Calculated properties

WNi₂Si₂ (#139); LDA (remark: doubtful: it includes the strain energy of another functional's geometry); E_form: -0.29 eV per atom
TiIn2AlO6 (R3), -2% biaxial strain in the (0001) plane; r2SCAN-L; DOS within ~0.2 eV of E_F: 0.461 states/eV per atom; spin polarization ratio near the Fermi energy: 95.22 %; highest spin magnetic moment among all atomic sites: 0.789 μB
Hg₃S₂Se (#186), under biaxial strain of +1% in the (0001) plane; MS0; energy relative to the unstrained structure: 1.423 meV/atom; average in-plane stress (tensile positive): 0.891 GPa
LuPb (I41/amd), on the lattice of UPb; HSE06; calculated band gap E_g: 0.00 eV
La₂Mo₄O₁₅ (#14), +1% (001) biaxial strain, out-of-plane dimension fixed; r2SCAN; energy relative to the unstrained structure: 1.151 meV/atom; average in-plane stress (tensile positive): 1.245 GPa
In2Al3AsBi4 (R3m); PBEsol; lowest zone-centre optic mode frequency (negative when imaginary): 20.57 cm⁻¹
gallium antimonide (#216), at the lattice parameters of InSb; r2SCAN; bulk elastic modulus: 17 GPa; vs observed: unstrained GaSb (zincblende, F-43m): bulk modulus = 56 GPa
YWO4 (Cmmm); SevenNet-l3i5 (machine-learned potential); bulk elastic modulus: 166 GPa
AuZnI₃ (#12); vdW-DF (remark: doubtful); hole eff. mass (directional harmonic avg.): 1.001 m0
bismuth disulfide (#12), -0.8% strain applied along the [001] axis; r2SCAN+D3(BJ) (remark: doubtful); hole eff. mass (directional harmonic avg.): 0.323 m0
Pb₄GaVO₈ (#65), 2 GPa; MACE-MPA-0+D3(BJ) (machine-learned potential); volume: 13.8 Å³ per atom
Sr₂Ni₄Mg₃Zn₃ (#191); PET-OMat-S (machine-learned potential); Hill shear modulus: 31.24 GPa; Hill Young's modulus E_H: 79.79 GPa; energy relative to the Cmmm ordering: 6.800 meV/atom; Poisson's ratio (Voigt–Reuss–Hill average): 0.277; longitudinal sound speed in the polycrystalline material: 4.509 km s⁻¹; transverse sound velocity v_t of the polycrystalline aggregate: 2.504 km s⁻¹